r2SCAN predicts that LuSc2Pt4In [P4/mmm] has a formation energy from the elements of -1.18 eV/atom.